Computed values

magnesium-doped wurtzite ZnO (25% of cation sites), stress-free, one quasi-random Zn36Mg12O48 cell
functional: DFT-LDA
remark: not checked against measurements
electromechanical coupling coefficient k_t²: 10.5 %

Si(100)-(2×1), with one H on each dimer atom, C atom (in C2H6Al; bonded to 3 H and Al; one of 2 alike) of the adsorbed product of the step Si-H* + AlMe3 → Si-AlMe2* + CH4, coverage 0.85 per nm²
functional: HSE06 ΔSCF on r2SCAN+rVV10 geometries
remark: its lab check passed, but had no case like this; the product may have lower forms
E_B(C 1s) (adsorbate-free surface E_vac = 0, calibrated to one experimental line): 288.55 eV

gas-phase ligand-exchange reaction GaF₃ + SiH₃N(CH₃)₂ → Ga(N(CH₃)₂)F₂ + SiH₃F
functional: PBE0-D3(BJ)//ωB97X-D3(BJ)
remark: not checked against measurements
heat of reaction ΔH at 298 K: -54.3 kJ mol⁻¹

CH₃CHCH₂(a) → CH₂CHCH₂(a) + H(a) on the Mo(321) facet
functional: rev-vdW-DF2
remark: not checked against measurements
ΔE_r (each adsorbed species calculated separately): -0.79 eV

cleavage of an isolated Se(SiH₃)⁺ ion into SiH₃⁺ and a neutral selenium atom
functional: ωB97M-V//ωB97X-D3(BJ)
remark: not checked against measurements
dissociation energy at 0 K: 2.08 eV

wurtzite AlN, Nb substitutional on Al
functional: G₀W₀@r2SCAN + r2SCAN relaxation energies
remark: less sure for a partly filled d or f shell; the host's gap may be too narrow; not converged with the cell's size; not checked against measurements
(2+/+) thermodynamic transition level above the valence band edge: 3.11 eV

second intermediate in the aqueous cleavage of the Si-Sn bond of SiF3-SnH3 (a cluster model of SiGeSn) by water, 3 further explicit waters, in pure water, associative path; at this point: adduct
functional: ωB97M-V/SMD//B3LYP-D4
Si-Sn Wiberg bond order (bond to the leaving group): 0.86
partial charge on the central Si from IAO population analysis: 1.62 e
IAO atomic charge on the departing Sn atom: 0.39 e
Wiberg bond index of the newly formed Si–O bond: 0.66

SiF₂ adspecies on the Si termination of TaSi₂(101̄2)
functional: detailed balance with unit sticking on RPBE//rev-vdW-DF2
remark: the same calculation in rev-vdW-DF2 missed its lab check on binding energies
log10 of the rate constant for desorption in s⁻¹ at 200 °C: 3.4
log10 of the rate constant for desorption in s⁻¹ at 300 °C: 5.6
log10 of the rate constant for desorption in s⁻¹ at 400 °C: 7.2

the gas-phase silylation Rh(hfac)(CO)2 + Si2H6 → Rh(SiH3)(CO)2 + SiH3OC(CF3)(CHC(CF3)(O)), hfac: hexafluoroacetylacetonate
functional: PBE0-D3(BJ)//ωB97X-D3(BJ)
remark: not checked against measurements
TS enthalpy at 298 K relative to separated reactants (singlet pathway, step 2 of 2): 91.8 kJ mol⁻¹

Si(100)-(2×1) with H-Si-Si-H dimers versus OH-terminated amorphous SiO₂ (4.1 groups/nm²), initial uptake of Si2Cl6 after the inhibitor (dimethylamino)trimethylsilane (100 Pa; a full layer wherever it stays), precursor at 10 Pa
functional: transition-state theory on optB88-vdW//r2SCAN+rVV10 (no better than guessing on published processes)
remark: r2SCAN+rVV10 missed its lab check on sticking probabilities; first steps on ideal surfaces, not a film's selectivity; one patch of a glass that a learned potential made; the limits are for a further step that takes 1 s or no time; the slab has a lower form; this approach missed its lab check on selectivity
lower-bound log10 uptake selectivity (rate on H-terminated Si over rate on SiO₂) at 250 °C: 3.5
upper bound on log10 of the ratio of the uptake rate on H-terminated Si to that on SiO₂ at 250 °C: 6.8

[Cu(CN)₂(H₂O)₂]⁻ anion in water, roughly seesaw, singlet, ligand bound by 2 C; ligand, in any protonation state: cyanide
functional: B3LYP-D4/C-PCM with no outer waters
internuclear distance between the most positively charged H and the O bonded to it: 0.970 angstrom
zero-point energy: 158.2 kJ mol⁻¹
copper coordination number (CN): 4

acetone adsorbed on bare α-Al2O3(0001), coverage 0.73 per nm², intact
functional: rev-vdW-DF2//r2SCAN+rVV10
adsorption energy E_ads (negative = exothermic): -1.56 eV